## SiOCH model surface of methylated a-SiO2 (2.8 Si-CH3/nm², 1.4 OH/nm²), full inhibitor layer of (3-aminopropyl)triethoxysilane (bound by APTES + H* → SiC7H18NO2* + C2H6O), 1.45 nm² surface unit cell, packing density 0.7 molecules/nm²
r2SCAN+rVV10 results
remark: another form might fill its gaps; one patch of a glass that a learned potential made; the slab may have a lower form; this layer may not form
fraction of the surface covered by the molecules' van der Waals spheres: 0.44
diameter of the widest opening: 6.5 Å
mean height of the molecules' top atoms above the surface: 4.3 Å

## clean W(110) surface, full inhibitor layer of butyltrihydroxysilane (bound by Si(nBu)(OH)3 → SiC4H11O3* + ½ H2), 1.48 nm² surface unit cell, packing density 5.4 molecules/nm²
r2SCAN+rVV10 results
remark: its electronic state is in doubt; some protons have moved
fraction of the surface covered by the molecules' van der Waals spheres: 1
diameter of the widest opening: 0.0 Å
mean height of the molecules' top atoms above the surface: 8.9 Å